At the DFT-r2SCAN level, a neutral missing O atom (VO) in Li2Nb4O11 (C2/c) shows a change of the net moment by a vacancy of 0.00 μB.

According to DFT-r2SCAN, a neutral missing Ga atom (VGa) in Sc3GaO (Pm-3m) has a change of the net moment by a vacancy of 0.00 μB.

At the r2SCAN+rVV10 level, a neutral missing Se atom (VSe) in TbBiSe3 (R3m) (remark: 4f moments left out) shows a change of the net moment by a vacancy of 0.00 μB.

At the DFT-r2SCAN level, a neutral missing O atom (VO) in RuIrO4 (Cmmm) shows a change of the net moment by a vacancy of 0.06 μB.